Computed values

Task: estimate the LAK on r2SCAN geometries result for an In atom (neighbours O at 2.15, 2.16, 2.19, 2.19, 2.26 and 2.35 Å; nearest metal In at 3.30 Å; 4.85 Å from the defect) at an O vacancy (charge +1; the missing O was bonded to 1 In, 1 Ga and 2 Zn; nearest metals In at 1.7 Å, Ga at 2.0 Å, Zn at 2.3 Å, Zn at 2.6 Å and Ga at 3.5 Å) in amorphous InGaZnO4 (cooled at 3 K/ps) (remark: not checked against measurements; a learned potential made the glass; the isotropic part lacks core polarization; this form is never the stable one in HSE06).
Answer: ¹¹⁵In isotropic hyperfine coupling constant 45.4 MHz, ¹¹⁵In HFCC (smallest-magnitude principal component) 44.8 MHz, ¹¹⁵In A-tensor principal value (middle by absolute value) 45.1 MHz and ¹¹⁵In HFCC (largest-magnitude principal component) 46.4 MHz